low-density a-InGaZnO₄ model with ρ = 5.24 g·cm⁻³, O atom (neighbours In at 2.12 Å (which has 6 O), In at 2.14 Å (5 O), In at 2.15 Å (6 O)), defect-free, melt-quenched sample 8, broadened by 1 eV, energy scale aligned to the experimental peak of ZnO; r²SCAN with a full core hole (remark: such values missed their lab check; a learned potential made the glass); O K-edge XANES onset energy at σ = 0.25 Mb 531.14 eV; O K-edge XAS centroid (528–548 eV) 538.06 eV; energy position of peak 1 of 2 in the O K-edge X-ray absorption near-edge structure 532.7 eV; E_peak (O K-edge XAS, 2nd of 2 peaks) 538.8 eV